When an interstitial N2 molecule in amorphous Ga-Zn oxide (Ga:Zn = 1:5) (at a site beside a void where it rests at charge 0 as an N2 molecule, with N bonded to no metal, and N bonded to Zn at 2.37 Å, Fermi level at the conduction band minimum, against N2 gas) is calculated with HSE06 (remark: a learned potential made the glass; not checked against measurements; without dispersion; one site in one model), the formation energy in charge state 0 is 1.72 eV.
When a gallium–oxygen defect pair (Ga_Zn–Oᵢ) in monoclinic ZnGaInO₄ (No. 10) (Ga and Zn ordered in rows, charge 0, spin 1/2, about C1 symmetry, nucleus: Ga with 5 O at 1.82 to 2.25 Å, 4.21 Å from the atom with the most spin) is calculated with r²SCAN on HSE06 geometries (remark: this charge is never the stable one; the isotropic part lacks core polarization; in a test radical the isotropic part was over 25% off the all-electron value), the gallium-69 contact hyperfine constant is 24.4 MHz and the dipolar hyperfine coupling T(⁶⁹Ga) (A∥ = A_iso + 2T) is 2.64 MHz.
When the gas-phase reaction Ge(NMe2)(OiPr)3 → Ge(NMe2)(OiPr)2 + OiPr is calculated with ωB97M(2)//PBE0-D3(BJ) (remark: not checked against measurements), the enthalpy of bond dissociation at 298 K is 393.2 kJ/mol.
When Ge on Ga's site next to O on N's site in wurtzite GaN (P63mc) (in its lowest form at each charge) is calculated with DD-r²SCAN (remark: the pair may not be bound; not checked against measurements), the lowest eigenvalue of the elastic dipole tensor in charge state +2, with the Fermi level at the VBM (positive for lattice expansion) is -2.9 eV, the intermediate principal value of the elastic dipole tensor (positive = expansive) for charge state +2, Fermi level at the VBM is 3.5 eV and the highest elastic dipole principal value for the defect with charge +2, Fermi level at the top of the valence band (expansion positive) is 3.5 eV.
We ran PBEsol on wurtzite GaN with Lu on 33.3% of the cation sites ((0001) film at +3% biaxial strain, one quasi-random Ga32Lu16N48 cell) (remark: the same calculation in HSE06 missed its lab check) and found that its theoretical E_gap (counting any defect levels) is 1.53 eV.
When an O atom (bonded to 1 In and 3 Zn; 3.40 Å from the defect) at an O vacancy holding one H (charge +1; as H on metal; the missing O was bonded to 3 In and 1 Zn; nearest metals Zn at 2.0 Å, In at 2.1 Å, In at 2.2 Å, In at 2.7 Å and Zn at 2.8 Å) in a-InZnO (In:Zn = 1:3) is calculated with HSE06 on r²SCAN geometries (remark: such values missed their lab check; a learned potential made the glass; the sign means little, as η is near 1), the ¹⁷O quadrupole coupling C_Q (eQV_zz/h) is -2.20 MHz.
When Nb,N-codoped polar orthorhombic HfO₂ (Pca2₁) with Nb on 6.25% of cation sites and N on 3.12% of anion sites (fully relaxed, single Hf₃₀Nb₂O₆₂N₂ SQS) is calculated with r²SCAN+rVV10 (remark: not checked against measurements), the VRH bulk modulus is 225 GPa and the VRH shear modulus is 120 GPa.
When a C atom (bonded to H, N and C; one of 2 alike) of intact adsorbed pyridine on hydroxylated monoclinic ZrO2(-111), with 4.5 bridging OH per nm² (coverage 0.75 per nm²) is calculated with r²SCAN+rVV10, the length of the C–H bond is 1.08 Å, the length of the C–N bond is 1.34 Å, the C–C bond length is 1.39 Å and the vertical position with respect to the top non-H surface atom prior to adsorption is 1.6 Å.
We ran r²SCAN+rVV10 on the reaction Ba* + 2 F* + CH4(g) → Ba vacancy + BaF(CH3)(g) + HF(g) at a top Ba atom (originally bonded to 7 F) on BaF₂(111) surface (1.48 nm^2 surface supercell) (remark: this method missed its lab check on which materials etch) and found that its overall ΔE per removed atom is 8.90 eV.
We ran DD-PBE0 on r²SCAN+rVV10 geometries on a (111) superlattice of perovskite SrTiO3 and CaTiO3 (2 and 2 cation planes in turn, stress-free, space group P1) (remark: not checked against measurements) and found that its theoretical E_gap is 3.66 eV.
When one Ru atom on free-standing monolayer 1H-WS2 with two S vacancies, one in each face and as close as they can be is calculated with RPBE on r²SCAN+rVV10 geometries (remark: the same calculation in r2SCAN+rVV10 missed its lab check; the saddle is unconfirmed), the energy at the penetration transition state, referenced to the free atom is -0.07 eV and the energy of the penetration transition state referenced to the adatom on the pristine sheet is 1.86 eV.
When the reaction AlCl* + H* → Al* + HCl* on Al/Sc-terminated Al3Sc(111) is calculated with rev-vdW-DF2 (remark: this method missed its lab check; only an estimate, as no saddle converged; the top lies below the separated reactants or products), the activation barrier from reactants adsorbed at infinite separation is 1.71 eV.
We ran r²SCAN+rVV10 on the reaction H2O(g) → OH* + H* (dissociative adsorption) at two neighbouring top atoms (bare Si and bare Si) on otherwise hydrogen-terminated Si(111) surface (periodic surface cell, 1.15 nm²) and found that its d(O–Si) at the TS (bond formed) is 1.83 Å, its d(H–Si) at the TS (bond formed) is 2.01 Å, its transition-state interatomic distance of the O–H bond broken in the reaction is 1.16 Å and its lower limit of the transition-state imaginary frequency is 688 1/cm.
We ran PBE0-D3(BJ) on r²SCAN+rVV10 geometries on the reaction Si-O + H2 → Si-H + H-O of one molecule with one Si-O bond in borophosphosilicate glass (BPSG) with 3 B and 2 P atoms per 14 Si atoms (Si₂₈B₆P₄O₇₅ cell) (at a typical Si–O–Si linkage of 136°, breaking bond 1.62 Å, target Si bonded to 4 O, leaving O to 2 Si) (remark: barely checked against measurements; the glass is a bond-switching model; probably about 0.2 eV too low, to judge by coupled cluster on molecules) and found that its barrier height ΔE‡ relative to the infinitely separated molecule and glass is 2.51 eV and its barrier to reaction from the molecule's energetically most favourable state beside the bond is 2.33 eV.
We ran LDA on wurtzite GaN with Gd on 16.7% of the cation sites ((0001) film at -2% biaxial strain, one quasi-random Ga40Gd8N48 cell, uniform polarization reversal through the layered hexagonal structure) (remark: not checked against measurements) and found that its polarisation switching barrier is 533.0 meV per formula unit and its E_reversed − E_initial (dopants fixed in place) is 5.8 meV per formula unit.
We ran r²SCAN + Landauer transport on the (121) boundary between twin-related grains of MnP-type NiSi (remark: this method missed its lab check on pure metals' clean boundaries) and found that its Sharvin-corrected specific resistance is 1.66 fΩ m², its ⟨R⟩, average electron reflection probability is 49.7 % and its Landauer conductance per unit area is 0.2986 ×10¹⁵ S/m².